Calculations on NbW4MoC6 [P-6m2] (-1% isotropic strain within the (0001) plane) with PET-MAD-S 1.6 (machine-learned potential) yield a strain energy of 4.430 meV per atom and an average of the two in-plane principal stresses (tension taken as positive) of -6.672 GPa.

With GFN1-xTB (tight binding), we obtain for RhCo3Si4 [R3] (+1.6% isotropic strain within the (0001) plane) a strain energy of 4.358 meV per atom and an average of the two in-plane principal stresses (tension taken as positive) of 3.512 GPa.

Calculations on Hf2SnGeO8 [Immm] (+1.2% uniaxial strain along [100]) with SevenNet-l3i5+D3(BJ) (machine-learned potential) yield a strain energy of 1.680 meV per atom and a uniaxial stress (+ tensile, − compressive) of 3.791 GPa.

With LDA, we obtain for Pb3CdSeTe3 [Pmmm] ([010] axis strained uniaxially by -2.4%) (remark: doubtful) a strain energy of 7.428 meV per atom.

Calculations on PrBiTe2Cl2 [P4mm] (+0.5% uniaxial strain along [110]) with MACE-MPA-0+D3(BJ) (machine-learned potential) yield a strain energy of 0.201 meV per atom and a uniaxial stress (+ tensile, − compressive) of 0.460 GPa.

Calculations on Pt2Mo-type VNi2 [Immm] (-1% isotropic strain within the (100) plane) with MEAM (force field) (remark: doubtful: it relaxed to a cell whose proportions differ from the given one's by over 8%) yield a strain energy of 3.072 meV per atom and an average of the two in-plane principal stresses (tension taken as positive) of -4.069 GPa.

Calculations on open-framework elemental silicon (Si24) (-1.5% isotropic strain within the (001) plane) with spline MEAM (force field) yield a strain energy of 7.052 meV per atom and an average of the two in-plane principal stresses (tension taken as positive) of -3.511 GPa.

Calculations on In5P4As [R3m] (+3% biaxial strain in the (0001) plane) with PBE+D3 yield a strain energy of 17.66 meV per atom and an average of the two in-plane principal stresses (tension taken as positive) of 3.376 GPa.

Calculations on zinc-blende mercuric telluride ([110], [001] shear strain component = +3%) with Stillinger-Weber (force field) yield a strain energy of 1.662 meV per atom and a tangential stress of 0.519 GPa.

With GGA-PBE, we obtain for InGaPAs [R3m] (ε_biax = +2% in the (0001) plane, all other strains zero) a strain energy of 8.428 meV per atom and an average of the two in-plane principal stresses (tension taken as positive) of 2.656 GPa.

With GGA-PBEsol, we obtain for rubidium chloride [Pm-3m] (-2.4% isotropic strain within the (110) plane) a strain energy of 4.891 meV per atom and an average of the two in-plane principal stresses (tension taken as positive) of -1.110 GPa.

With CHGNet 0.3.0 (machine-learned potential), we obtain for CeB3C3 [R3m] (ε_biax = +3% in the (0001) plane, all other strains zero) (remark: doubtful: it relaxed to a cell whose proportions differ from the given one's by over 8%) a strain energy of 13.52 meV per atom and an average of the two in-plane principal stresses (tension taken as positive) of 7.037 GPa.

With CHGNet 0.3.0 (machine-learned potential), we obtain for Ti3VSi8 [C222] (-1% biaxial strain in the (001) plane) a strain energy of 2.041 meV per atom and an average of the two in-plane principal stresses (tension taken as positive) of -2.370 GPa.

With MACE-MPA-0 (machine-learned potential), we obtain for TiNi4As2 [P4_2/mnm] ([110] axis strained uniaxially by +3%) a strain energy of 4.920 meV per atom and a uniaxial stress (+ tensile, − compressive) of 3.866 GPa.

With MACE-MPA-0 (machine-learned potential), we obtain for W3MoO12 [Pmm2] (ε_biax = +1.5% in the (100) plane, all other strains zero) a strain energy of 6.217 meV per atom and an average of the two in-plane principal stresses (tension taken as positive) of 4.375 GPa.

Calculations on ZrCl4 [P2/c] (-3% uniaxial strain along [010]) with PBE+D3(BJ) yield a strain energy of 1.531 meV per atom and a uniaxial stress (+ tensile, − compressive) of -0.521 GPa.

Calculations on hexagonal gallium(III) nitride (+3.6% isotropic strain within the (0001) plane) with GGA-PBEsol yield a strain energy of 35.26 meV per atom and an average of the two in-plane principal stresses (tension taken as positive) of 12.67 GPa.

Calculations on RbTlBi2O4 [C2] ([100] axis strained uniaxially by +2%) with MACE-MPA-0 (machine-learned potential) yield a strain energy of 1.161 meV per atom and a uniaxial stress (+ tensile, − compressive) of 0.430 GPa.

With GGA-PBE, we obtain for CdZn2S3 [I-4m2] (+2% isotropic strain within the (001) plane) a strain energy of 3.850 meV per atom and an average of the two in-plane principal stresses (tension taken as positive) of 1.380 GPa.

Calculations on K4OI2 [I4/mmm] (-1% isotropic strain within the (100) plane) with GGA-PBE yield a strain energy of 0.829 meV per atom and an average of the two in-plane principal stresses (tension taken as positive) of -0.326 GPa.

With GGA-PBEsol, we obtain for Ba2SrZr2SnO9 [P3m1] (+2% isotropic strain within the (0001) plane) (remark: doubtful: it includes the strain energy of another functional's geometry) a strain energy of 24.11 meV per atom.

Calculations on In2Ga3Al3N8 [Cm] ([001] axis strained uniaxially by +0.5%) with GGA-PBE yield a strain energy of 0.214 meV per atom and a uniaxial stress (+ tensile, − compressive) of 1.219 GPa.

Calculations on CuAu-ordered Ga2PAs ([001] axis strained uniaxially by -0.5%) with GGA-PBE yield a strain energy of 0.143 meV per atom and a uniaxial stress (+ tensile, − compressive) of -0.408 GPa.

With LAK, we obtain for ceria (cerium(IV) oxide) (+1.5% isotropic strain within the (111) plane) a strain energy of 3.343 meV per atom and an average of the two in-plane principal stresses (tension taken as positive) of 2.858 GPa.

Calculations on BaSrZrNbO6 [P4mm] (ε_biax = +2.4% in the (100) plane, all other strains zero) with PET-OMAD-S (machine-learned potential) yield a strain energy of 19.02 meV per atom and an average of the two in-plane principal stresses (tension taken as positive) of 8.612 GPa.

Calculations on NiCu3 [Pmmm] (-1.2% isotropic strain within the (001) plane) with MACE-MPA-0 (machine-learned potential) yield a strain energy of 2.784 meV per atom and an average of the two in-plane principal stresses (tension taken as positive) of -3.213 GPa.

Calculations on SnSi3Ge4 [I-42m] (+1.2% shear strain between [001] and [110]) with GFN1-xTB (tight binding) yield a strain energy of 0.459 meV per atom and a tangential stress of 0.505 GPa.

With PET-OMAD-S+D3(BJ) (machine-learned potential), we obtain for HfSSe [C2/m] ([010], [001] shear strain component = +0.75%) a strain energy of 0.188 meV per atom and a tangential stress of 0.372 GPa.

Calculations on 39R-SiC [R3m] (-1.5% biaxial strain in the (11-20) plane) with EDIP (force field) yield a strain energy of 7.221 meV per atom and an average of the two in-plane principal stresses (tension taken as positive) of -7.489 GPa.

Calculations on Si5Ge3 [P-43m] (-1% isotropic strain within the (110) plane) with GFN1-xTB (tight binding) yield a strain energy of 2.235 meV per atom and an average of the two in-plane principal stresses (tension taken as positive) of -1.574 GPa.

With GGA-PBE, we obtain for a sheet of InTeI (+1.5% uniaxial strain along a shortest lattice vector) a strain energy of 0.816 meV per atom and an in-plane uniaxial stress (+ tensile, − compressive) of 0.313 N/m.

With GGA-PBE, we obtain for Pb3Se2Te [C2/c] (-2.4% isotropic strain within the (100) plane) a strain energy of 7.512 meV per atom and an average of the two in-plane principal stresses (tension taken as positive) of -1.597 GPa.